Simulation summary

hexagonal titanium indium germanide Ti6InGe in #187 by HSE06 (remark: without LO-TO splitting) -> highest zone-center phonon 294 cm⁻¹
La2NiGe3 in Pmm2 by LDA -> volume 21 Å³ per atom
orthorhombic Mg2Rh3In intermetallic in #65 by optB88-vdW -> formation energy -0.5 eV per atom
tetragonal CdHfZn intermetallic in #107 by LDA -> formation energy -0.1 eV per atom
hexagonal cesium zinc phosphide CsZnP in #187 by PBEsol -> hole mass (harmonic mean over directions) 0.244 m_e, shear modulus (Hill average) 25.43 GPa, Young's modulus (Hill average) 62.69 GPa, elastic constant C11 100.8 GPa, elastic constant C12 30.91 GPa
rhombohedral cadmium mercury zinc sulfide CdHgZn2S4 in #160 by r2SCAN+rVV10 -> volume 22 Å³ per atom
In4GaP3As2 in R3m by PET-MAD-S 1.6 (machine-learned potential) -> volume 26 Å³ per atom
rhombohedral magnesium cadmium zinc telluride MgCdZn3Te5 in #160 by r2SCAN+rVV10 -> formation energy -0.6 eV per atom
rhombohedral lithium scandium lead oxide LiScPb2O6 in #146 by r2SCAN+rVV10 -> electron effective mass 0.41 electron masses
monoclinic CoNi3Ag2 intermetallic in #10, at the lattice parameters of CoNi3Cu2 by r2SCAN -> lowest optical phonon at the zone centre (negative if imaginary) 92.42 cm⁻¹
tetragonal CsMg4PAs2 in #123, pressure: 1.5 GPa by vdW-DF3-opt1 -> calculated band gap 1.1 eV
Hf2ZrGa3Al6 in Fmmm by vdW-DF -> calculated band gap 0.0 eV